OH-terminated α-cristobalite SiO₂(101), 4.9 single SiOH/nm², reaction O-SiHMe(OEt)* + O3 → O-SiMe(OEt)(OOOH)* (oxidant's insertion; following O-H* + SiHMe(OEt)2 → O-SiHMe(OEt)* + EtOH; the grafted Si is bonded to one O of the surface), periodic surface cell, 1.63 nm²; HSE06-D3(BJ)//r²SCAN+rVV10 (remark: not checked against measurements); adsorption energy before reaction, E(adsorbed) − E(separated) -0.20 eV; energy of reaction, from isolated reactants to product -3.85 eV; energy of reaction from isolated reactants to product, at the best site identified -3.98 eV
β-Si3N4(0001) with 6.0 Si-H and 6.0 NH per nm², etch step (*N)2(*NH)SiH + H2O(g) → (*N)2(*NH)Si(OH) + H2(g) (H2O replacing H), 1.50 nm² cell; HSE06-D3(BJ)//r²SCAN+rVV10 with a CCSD(T) cluster correction (remark: not checked against measurements); E_ads = E(surface + reactant) − E(surface) − E(reactant) -0.36 eV; overall reaction energy (isolated reactants to isolated products) -1.02 eV; energy of reaction from infinitely separated reactants to surface-bound products prior to desorption -1.09 eV; desorption energy E_des of the volatile product 0.07 eV